Calculated properties

With MACE-MPA-0 (machine-learned potential), we obtain for CuCdGe2As4 in I-4 an elastic stiffness constant C44 of 26.82 GPa, an isotropic Poisson ratio (VRH) of 0.339, a longitudinal sound velocity vl (polycrystalline) of 3.986 km s⁻¹, a polycrystalline shear wave velocity of 1.968 km s⁻¹ and a θD from the mean sound velocity of 227.5 K.

Calculations on Pb₂Hf₇O₁₆ in R3̄ with SevenNet-0 (machine-learned potential) yield an elastic stiffness constant C44 of 80.19 GPa, an isotropic Poisson ratio (VRH) of 0.340, a longitudinal sound velocity vl (polycrystalline) of 5.176 km s⁻¹, a polycrystalline shear wave velocity of 2.550 km s⁻¹ and a θD from the mean sound velocity of 363.9 K.